Simulation summary

Compound; Symmetry; Case; Method; Remark; Result
carbon-doped o-HfO₂ (Pbcn), dopant content 3.12% of cation sites; -; cell and ions relaxed to zero stress, single Hf₃₁CO₆₄ SQS cell; DFT-PBEsol; not checked against measurements; "smallest pseudocubic lattice constant 4.887 Å; second-longest pseudocubic lattice parameter 5.200 Å; length of the longest pseudocubic cell edge 5.726 Å"
single Au atom adsorbed at an A-type, square-microfaceted step of Ni(111); -; -; RPBE; -; energy change on moving from the terrace to the foot of the step -0.533 eV
4H-SiC; P63mc; interstitial O next to interstitial O, 4H polytype, charge -2, Cs symmetry, atom: the defect's O nearest to C, with 1 C and 2 Si as neighbours; DFT-r2SCAN; -; "highest single-atom vibrational wavenumber with all other atoms frozen 979 cm^-1; Einstein-oscillator wavenumber ν̃_E for one atom vibrating along its second-stiffest axis in an otherwise rigid lattice 652 cm^-1; lowest principal Einstein frequency of the atom with the rest of the lattice held fixed 229 cm^-1"
Ge(GeH₃)₃-H oxidation at the Ge-H bond (Ge cluster model, oxidant: HO₂⁻, solvent: water); -; one-step oxidation, [etchant] = 1 M, 3 extra explicit H2O; PBE0-D3(BJ)/SMD//B3LYP-D4; "this method missed its lab check; ωB97M-V's barriers for Ge and SiGe are far above those from measured etch rates"; "ΔG‡(25 °C, largest rise from reactants or any earlier minimum) 103.3 kJ mol⁻¹; common logarithm of the transition-state theory (TST) rate per bond per second in 1 molar etchant at 25 °C -5.3"
one Kr atom on free-standing graphene with a six-atom hole (one ring) whose 6 rim atoms each carry one H; -; at the transition state for passing through; r²SCAN+rVV10; within the noise; ν_imag along the path (sheet atoms frozen) 92 cm^-1
TiO₂ (anatase, 8 f.u.) with Ta on 1 of the Ti sites and N on 1 of the O sites; -; most stable configuration found, fully relaxed cell, Cm symmetry, parent anatase axes a ≤ b; PBEsol on r²SCAN+rVV10 geometries; not checked against measurements; "average titanium Born charge along a 6.41 e; mean Born effective charge Z*bb of Ti 6.55 e; average dynamical effective charge of titanium in the c direction 5.71 e; average tantalum Born charge along a 6.95 e; mean Born effective charge Z*bb of Ta 8.46 e; average dynamical effective charge of tantalum in the c direction 6.36 e"
bare Pt(111); -; "Hf atom (in Cl3Hf; bonded to 3 Cl, and to 3 Pt of the surface) of the adsorbed product of the step HfCl4 → HfCl3* + Cl*, coverage 0.94 per nm²"; r²SCAN ΔSCF on r²SCAN+rVV10 geometries; "its lab check passed, but had no case like this; the program warned about the relaxation's electronic state; its calibration, in a metal, may not carry over; the product may have lower forms; less sure for a transition metal in a compound"; binding energy of the Hf 4f7/2 photoemission line (zero at the Fermi level, calibrated using one measured line) 15.62 eV
formation of dmap* and SiH* from SiHOCH(CH₂N(CH₃)₂)(CH₃)* on the NiSi(111) surface terminated by Ni and Si; -; dmap: 1-dimethylamino-2-propoxide; harmonic transition-state theory on optB88-vdW//rev-vdW-DF2; "the same calculation in rev-vdW-DF2 missed its lab check on barriers; the saddle has no imaginary mode on a rigid slab; the barrier may be too low, as DFT didn't follow the whole path"; log10 of the reverse reaction rate per site in s⁻¹ at unit coverages and 300 °C 3.4
Li₂PdIn; F4̄3m, no. 216; orientation-averaged, single crystal, diffuse surface scattering (p = 0); r²SCAN + a Boltzmann size-effect model; "not checked against measurements; its bulk resistivity comes from a calculation that missed its lab check"; "square-wire resistivity at 295 K and 5 nm linewidth 25.7 uOhm cm; square-wire resistivity at 295 K and 10 nm linewidth 16.9 uOhm cm; square-wire resistivity at 295 K and 20 nm linewidth 12.5 uOhm cm; square-wire resistivity at 295 K and 50 nm linewidth 9.84 uOhm cm"
amorphous SiO2 with 4.1 OH per nm²; -; adsorbed product of the step O-H* + (O)2InMe* → (O)3In* + CH4 (earlier: InMe3 binds at O-H and loses Me as CH4, then the grafted group loses Me as CH4 to another O-H), coverage 0.69 per nm²; r²SCAN on r²SCAN+rVV10 geometries; "one small patch, and a learned potential made the glass; the surface is metastable, as it has a lower form; the product may have lower forms"; ΔE_vac relative to the adsorbate-free surface 0.15 eV
dissociation of adsorbed SiCl₃F into SiCl₃* and F* on Si-terminated t-WSi₂(112) (tetragonal); -; -; harmonic transition-state theory on RPBE//rev-vdW-DF2; "a lower path, on which other bonds change too, may exist; only an estimate, as no saddle converged"; "log10 of the reverse reaction rate per site in s⁻¹ at unit coverages and 300 °C -8.3; log10 of the reactive sticking probability at 300 °C -16.0"
clean W(110); -; ordered monolayer of the amine C6H7N (R-NH2 → RNH2*, R = phenyl), packing density 3.54 molecules/nm², 1 per supercell; r²SCAN+rVV10 on rev-vdW-DF2 geometries; not checked against measurements; "ΔE_rxn per molecule (vs uncoated surface + gas, negative if favourable) -1.44 eV; φ (uncoated substrate) 5.01 eV"
Th at the coincidence interface between Ir(111) and bcc Ta(110); -; 1 solute per 0.77 nm², 6:5 surface unit cell match, twist angle 19.5°, Ta strain 0.8% and -1.3%; RPBE; "the same calculation in r2SCAN missed its lab check; an idealized interface, with no sites tried inside the Ta; the conductor would break within itself first"; Rice-Wang change in work of separation per solute atom, solute on the Ir fracture surface (negative if embrittling) -3.20 eV
aqueous cleavage of the Sn-O bond of Sn(OH)3-OZn(OH)(H2O)2 (a cluster model of an oxide of In, Ga, Zn or Sn, such as IGZO or ITO) by acid hydrolysis with H3O⁺; -; microsolvated by 3 additional H2O, c(etchant) = 1 mol/L, bond hydrolysis; ωB97M-V/C-PCM//B3LYP-D4; "this method missed its lab check; the change with temperature is unreliable; the metal has fewer neighbors than in many solids, so may react far more easily than its film; the metal may hold too few waters; ωB97M-V's barriers on metals are below measured ones; forms with a further bridge, which can be much lower, were left out"; "common logarithm of the transition-state theory (TST) rate per bond per second in 1 molar etchant at 80 °C 0.8; common logarithm of the transition-state theory (TST) rate per bond per second in 1 molar etchant at 160 °C 3.0"
gas-phase reaction Al(CH3CH(CH2)CH3)2(acac) → Al(CH3CH(CH2)CH3)(acac)(CH3) + CH3CHCH2; -; acac: acetylacetonate; transition-state theory on CCSD(T)//PBE0-D3(BJ) with Lindemann falloff; the same calculation in ωB97M-V missed its lab check on main-group rates; log10 of the first-order rate constant in s⁻¹ at 300 °C under 100 Pa of N₂ -9.2
intermediate formed when Ta(CH₃)₃Cl₂ undergoes gas-phase ligand exchange with AlH₃ to yield TaH(CH₃)₂Cl₂ and AlH₂(CH₃); -; singlet, both breaking and forming bonds present; PBE0-D3(BJ)//ωB97X-D3(BJ); not checked against measurements; H_rel (298 K, separated reactants as zero) -75.7 kJ mol⁻¹
InGaZnO₄ in a low-density amorphous state at 5.24 g/cm³; -; "Zn atom (bonded to 4 O; 2.47 Å from the defect) at interstitial H (charge -1; as a hydroxyl; nearest metals Zn at 2.5 Å, In at 2.7 Å, In at 2.7 Å, Zn at 3.1 Å and In at 3.3 Å)"; HSE06 on r²SCAN geometries; "such values missed their lab check; a learned potential made the glass; it may ionize in a larger cell; metals trap two of the electrons, and in HSE06 such forms are almost never as stable as charge +1; includes a lasting rearrangement of the glass"; ⁶⁷Zn C_Q 16.6 MHz
fluorinated wurtzite ZnO(10-10), with 11.9 F per nm²; -; reaction Zn* + 2 F* + SiH4(g) → Zn vacancy + ZnHF(g) + SiH3F(g) at a top Zn atom (originally bonded to 4 F and 1 O), 1.34 nm² cell; RPBE//r²SCAN+rVV10; "r2SCAN+rVV10 missed its lab check on which materials etch; the surface is metastable, as it has a lower form"; net reaction energy per atom removed 0.61 eV
the reaction MoCp(CO)2(NO)* → MoCp(CO)2* + NO* on Mo(111); -; -; RPBE//rev-vdW-DF2; "it probably has a faster way to split; the top lies below the separated reactants or products"; "barrier height from the adsorbed reactant to the transition state -0.05 eV; ETS relative to the gas-phase reactant -2.70 eV"
elementary step SiHBr₂* → SiBr₂* + H* over the silicon-terminated (021) facet of C49-phase TiSi₂ (axis convention a < c < b); -; -; rev-vdW-DF2; this method missed its lab check; barrier height from the adsorbed reactant to the transition state 0.41 eV
rhodium; Fm3̄m, no. 225; Rh-site Mo at the energy barrier top for 1/6[112̄] shear on (111); DFT-r2SCAN; not checked against measurements; "ΔE_seg (site adjacent to the fault plane, nearest position, negative = segregation favored) 0.062 eV; ΔE_seg (most favorable site near the fault, negative = segregation favored) -0.131 eV; change in fault energy per 1% of sites, estimated for a dilute random solid solution -3.4 mJ/m²"
otherwise H-passivated (110) surface of Si; -; band of the symmetric B-H stretch of BH2 bonded to Si (one mode per cell) at the reacting site after the step BH3(g) → BH2* + H* (at two bonded surface atoms (bare Si and bare Si)), computational cell 1.3 nm² in area; rev-vdW-DF2; the product may have lower forms; harmonic frequency 2506 cm^-1
substrate-free HfO₂ film 6 cation layers thick, cut parallel to the (110) plane of the non-polar Pbcn crystal; -; clean slab, indexed to a 4.9 × 5.7 × 5.2 Å bulk cell; r²SCAN+rVV10; not checked against measurements; "mean effective coordination number CN_eff for cation plane 1 from the top surface and its counterpart from the bottom surface 5.3; mean effective coordination number CN_eff for cation plane 2 from the top surface and its counterpart from the bottom surface 5.9; mean effective coordination number CN_eff for cation plane 3 from the top surface and its counterpart from the bottom surface 5.9"
clean Ge/Si(001)-(2×1) surface with three Ge layers on top; -; reaction PH3(g) → PH2* + H* (dissociative adsorption) at the two atoms of one dimer (bare Ge and bare Ge), slab model with a 2.36 nm² lateral cell; transition-state theory on RPBE//r²SCAN+rVV10; r2SCAN+rVV10 missed its lab check on barriers; "common logarithm of the barrier-crossing frequency per free site, in s⁻¹, from the gas at 1 Torr and 400 °C -2.2; common logarithm of the barrier-crossing frequency per free site, in s⁻¹, from the gas at 1 Torr and 600 °C -1.2; common logarithm of the barrier-crossing frequency per free site, in s⁻¹, from the gas at 1 Torr and 800 °C -0.4; common logarithm of the barrier-crossing frequency per free site, in s⁻¹, from the gas at 1 Torr and 1000 °C 0.1; log10[k(400 °C)/s⁻¹], starting from the adsorbed state 5.8; log10[k(600 °C)/s⁻¹], starting from the adsorbed state 7.3"